Computed values

Cu2BiAlSe4 (I-42m); HSE06; E_form -0.52 eV per atom